{"formula": "TlRbI2", "sg": "R3m, No. 160", "case": "(11-20)-oriented surface, 7.4 Å slab", "xc": "r2SCAN", "computed lowest direct band-gap energy E_dir [eV]": 3.122}
{"formula": "FePdSb4", "sg": "P21/c", "xc": "TASK", "density of states N(E) averaged over approximately E_F ± 0.4 eV [states/eV per atom]": 0.529}